Computed values

LiLu2NbO6 (No. 14) by DFT (PBEsol) -> compression modulus 102 GPa
NbPt4Se8Te2 (No. 156) by r2SCAN+D3(BJ) -> compression modulus 42 GPa